Simulation summary

V2IrC in P63/mmc by r2SCAN => absorption of a small sphere in water (400 to 700 nm) 10 μm²/μm³, absorption of a small sphere in water (700 to 1350 nm) 2.9 μm²/μm³
CsAg5F8 in C2/m by r2SCAN => spin polarisation of current -100 %
La2MgZn3Ga4 in P-4m2 by r2SCAN => volume 20.3 Å³ per atom
Zr2As in Pnma, no. 62 by r2SCAN => theoretical band gap 0.00 eV